First-principles data

compound, symmetry, system, measured, theory, remark, electron effective mass m* [mₑ]
KLi₆BiO₆, R-3m, +0.5% uniaxial strain along [1-100], -, PBE, -, 0.50
ZnBi₂SnO₆, R3, -, -, PBE, -, 1.04
GeSc₄Te₇, P-3m1, -, -, LDA, doubtful: the gap is so narrow that the bands may be inverted, 0.52
Cd₃Ga₂SnO₈, Cm, +1.2% biaxial strain in the (001) plane, -, r2SCAN+rVV10, -, 0.20
KBiHf₂O₆, Pmm2, -, -, PBE, doubtful, 1.30
CdSnSiGeO7, P1, -2.4% uniaxial strain along [010], -, PBEsol, -, 0.30
ordered ZnS₀.₇₅Se₀.₂₅, P3m1, +2% uniaxial strain along [0001], -, PBE, -, 0.16
CdMgSSe, P3m1, -, -, rSCAN, -, 0.20
KI, Pm-3m, -, "KI (NaCl structure, Fm-3m): electron mass = 0.398 m_e (band mass, not polaron mass)", PBE, -, 0.30
Cd₂PI, P3m1, -, -, r2SCAN, -, 0.12
Sc₂CS, R3m, -, -, PBEsol, -, 1.53
H2ZrTeO6, R-3, at 16 GPa, -, r2SCAN, -, 0.99